Calculated properties

HSE03 gives Mn₆NiBi₂ in P6̄2m, hexagonal (biaxial ε_∥ = -3%, (101̄0) plane) a calculated electronic band gap of 0.00 eV. r2SCAN gives Mn₅FeCo₄ in P4/mmm, tetragonal (remark: doubtful; without LO-TO splitting) a highest Γ-point phonon frequency of 316 cm⁻¹. PBEsol gives Zn₂GeSiN₄ in I4̄2m, tetragonal a calculated electronic band gap of 1.78 eV. PBEsol gives ZrMoCN in R3m, rhombohedral (at 12 gigapascals) a near-Fermi-level density of states (DOS, window half-width ≈ 0.2 eV) of 0.345 states/eV per atom and an avg. Fermi velocity v_F of 5.352 10⁵ m/s.